Simulation summary

crystal & case & theory & remark & E$_{b}$(H) referenced to H interstitial 3.8 Å inside a-HfO$_{2}$, bound > 0, E$_{F}$ = E$_{C}$ of a-HfO$_{2}$ [eV] \\
\hline
missing O atom with H added, near the boundary of amorphous HfO$_{2}$ on amorphous SiO$_{2}$ & 2.0 Å into the a-HfO$_{2}$ from interface 1 & HSE06 & one site in one model; includes a wider rearrangement of the stack; not checked against measurements & -0.24 \\